Computed values

Q: What does r²SCAN give for TiAgCu4 in F-43m?
A: The ΔE_f is 0.0 eV/atom.